Calculated properties

Cu₂SiSe₂S [Cmc2₁]
functional: r2SCAN
net magnetic moment: 0.00 μB/atom

PtSiS [P2₁3]
functional: r2SCAN
net magnetic moment: 0.00 μB/atom

Cu₂ZnO₄ [I4₁/a]
functional: r2SCAN+U
net magnetic moment: 0.00 μB/atom

ZnNi₄O₆ [Cmcm]
functional: r2SCAN
net magnetic moment: 0.00 μB/atom

ReRuOs [Ama2]
functional: r2SCAN
net magnetic moment: 0.00 μB/atom

BiInO₃ [Pnma]
functional: HSEsol
net magnetic moment: 0.00 μB/atom

Hg(NH₂)Cl [Pmma]
functional: rev-vdW-DF2
net magnetic moment: 0.00 μB/atom

Au₂SbAsTe₂ [P2₁/c]
functional: r2SCAN
net magnetic moment: 0.00 μB/atom

BaPbHf₂(BO₃)₄ [R-3c]
functional: r2SCAN
net magnetic moment: 0.00 μB/atom

ordered W₀.₅Mo₀.₅O₃ [P-1]
functional: r2SCAN
net magnetic moment: 0.00 μB/atom

LiTaFeGe [F-43m]
functional: r2SCAN+rVV10
net magnetic moment: 0.00 μB/atom

LaPd4Au [F-43m]
functional: r2SCAN
net magnetic moment: 0.00 μB/atom

ferruccite (NaBF₄) [Cmcm]
functional: rev-vdW-DF2
net magnetic moment: 0.00 μB/atom

CuAu₃Ga₂Al₂Te₈ [P-4]
functional: HSE06
net magnetic moment: 0.00 μB/atom

NaC₄ [Immm]
functional: optB86b-vdW
net magnetic moment: 0.00 μB/atom

ThPt₁₅In₂Sn₂ [R-3m]
functional: r2SCAN
net magnetic moment: 0.00 μB/atom

Nb₃ON₃ [I-43m]
functional: r2SCAN
net magnetic moment: 0.00 μB/atom

Au₅Si₃ [Pnc2]
functional: r2SCAN
net magnetic moment: 0.00 μB/atom

LaZn₃Sb₃ [R-3]
functional: HSEsol
net magnetic moment: 0.00 μB/atom

Sc₃AsSe₃ [Pm-3m]
functional: r2SCAN
net magnetic moment: 0.00 μB/atom

Ca2La3Nb3O14 [P1]
functional: r2SCAN
net magnetic moment: 0.00 μB/atom

Cu₄ZnV₂O₈ [P-4]
functional: r2SCAN+U
net magnetic moment: 0.00 μB/atom

CsSbCl3 [Pm-3m]
functional: r2SCAN+rVV10
net magnetic moment: 0.00 μB/atom

B₂AsP [Pna2₁]
functional: HSE06
net magnetic moment: 0.00 μB/atom